DFT results

* CdGeSe2 (#99), constrained to the CdSnSe2 lattice: rVV10 electronic DOS in a window of about ±0.2 eV centered on the Fermi energy 0.250 states/eV per atom, mean Fermi velocity ⟨vF⟩ 4.114 10⁵ m/s
* AuAg2NiIn (R3m): WC electronic DOS in a window of about ±0.2 eV centered on the Fermi energy 0.448 states/eV per atom
* ordered W0.5Mo0.5Si2 (#12), under biaxial strain of +1% in the (001) plane: PW91 electronic DOS in a window of about ±0.2 eV centered on the Fermi energy 0.089 states/eV per atom
* PtCu2 (P-3m1), +1.5% biaxial strain in the (0001) plane, other dimensions held: PBE electronic DOS in a window of about ±0.2 eV centered on the Fermi energy 0.388 states/eV per atom, mean Fermi velocity ⟨vF⟩ 7.827 10⁵ m/s, strain energy per atom 7.374 meV atom⁻¹, average in-plane normal stress (+ tensile, − compressive) 5.800 GPa